First-principles data

one Ir atom on suspended graphene containing a single C vacancy | HSE06+rVV10 on r2SCAN+rVV10 geometries (remark: the same calculation in r2SCAN+rVV10 missed its lab check) | binding energy (at its deepest site, against the free atom, positive if bound): 9.36 eV | energy relative to the free atom (at the transition state for passing through): -5.65 eV | energy relative to an adatom on the pristine sheet (at its deepest site): -8.18 eV | energy relative to an adatom on the pristine sheet (at the transition state for passing through): -4.47 eV